DFT results

the gas-phase protolysis WH2Cp2 + HI → WHCp2I + H2 was studied in ωB97X-D3(BJ), where its length of the reacting W–H bond in the first reactant equals 1.70 Å, its Mayer bond order in reactant 1 of the W–H bond involved in the reaction equals 0.90, its W partial charge in the first reactant (Hirshfeld scheme) equals 0.17 e, its bond distance d(H–I) (reactant 2, reacting bond) equals 1.61 Å and its Mayer bond order (MBO) of the reactive H–I bond in the second reactant equals 0.99. Within DFT-HSE06, C on O's site in α-Al2O3 (space group R-3c) (charge +1, spin 1/2, about C1 symmetry, nucleus: O with 4 Al at 1.84 to 2.17 Å, 2.51 Å from the atom with the most spin) (remark: this charge is never the stable one) is found to have a smallest-magnitude principal value of the ¹⁷O hyperfine tensor of -20.4 MHz, an intermediate-magnitude principal value of the ¹⁷O hyperfine tensor of -20.5 MHz, a ¹⁷O A-tensor eigenvalue of largest magnitude of -49.4 MHz and a core spin-polarisation contribution to A_iso(¹⁷O) of 7.40 MHz. the gas-phase dissociative ionization e⁻ + Si(GeH3)Cl3 → Si(GeH3)Cl2 + Cl⁺ + 2 e⁻ was studied in PBE0-D3(BJ)//ωB97X-D3(BJ) (remark: not checked against measurements), where its minimum energy thermochemically required for the reaction at 0 K equals 17.46 eV. a 3-layer stack of InSe in AbbA CaaC AbbA stacking (stacking listed bottom to top, anions in uppercase, under an out-of-plane electric field D/ε0, positive pointing up, fixed atomic positions, step = top minus bottom vacuum potential, excluding the drop of the applied field itself) was studied in rev-vdW-DF2 (remark: not checked against measurements), where its Δφ (D/ε0 = -2 V/nm) equals -4482.5 mV, its Δφ (D/ε0 = -1 V/nm) equals -2239.7 mV, its Δφ (D/ε0 = -0.4 V/nm) equals -895.9 mV, its Δφ (D/ε0 = 0 V/nm) equals 0.0 mV, its Δφ (D/ε0 = 0.4 V/nm) equals 895.9 mV and its Δφ (D/ε0 = 1 V/nm) equals 2239.6 mV. the reaction Ti(N(CH3)2)2Cp(NH)* → Ti(N(CH3)2)Cp(NH)* + N(CH3)2* on N/Ti-terminated TiN(100) was studied in optB88-vdW//rev-vdW-DF2 (remark: the same calculation in rev-vdW-DF2 missed its lab check), where its forward barrier Ea,fwd, referenced to the adsorbed reactant equals 0.53 eV. Within r²SCAN+rVV10//rev-vdW-DF2, the SiH2N(CH3)2 adsorbate on Mo(111) (remark: the same calculation in rev-vdW-DF2 missed its lab check) is found to have a formation energy relative to CH4(g), NH3(g), SiH4(g) and H2(g) of -1.84 eV. Within RPBE on rescaled rev-vdW-DF2 geometries, one As dopant at a first-layer Ir lattice site of the Ir(111) slab (As displaced from the lattice site after relaxation) (remark: the same calculation in rev-vdW-DF2 missed its lab check on pure metals) is found to have a reaction energy of As-for-Ir substitution by AsH3 gas, with 3/2 H2(g) and solid Ir as by-products of -0.56 eV and a segregation energy relative to the equivalent site 4.4 Å below the surface (negative if this site is favored) of -1.75 eV. A surface Zn atom (bonded to 3 O, and to N of the adsorbate; 1.6 Å below the adsorbate-free surface's top heavy atom) beside reacted SiH3(NMe2) (split into C2H8NSi (on O and Zn) and H (on Ga)) on pristine surface of amorphous InGaZnO4 (adsorption density 0.86 nm⁻²) was studied in r²SCAN+rVV10 (remark: one small patch, and a learned potential made the glass; other products may be lower), where its minimum Zn–O bond length equals 1.92 Å, its longest Zn–O bond length equals 2.05 Å and its length of the Zn-N bond to the adsorbed species equals 2.09 Å.